PBEsol predicts that the Si vacancy on Si/Ti-terminated C54 TiSi2(100) (ideal cut, with a the shortest axis and c the longest) (remark: not checked against measurements; its lowest form is Si vacancy plus Si on Ti's site plus Ti on Si's site; may depend on the cell's size; may not be converged with the cell's size; this ideal face wouldn't be stable in equilibrium) has an E<sub>f</sub>,eff (300 °C, stoichiometric bulk reference) of -0.28 eV.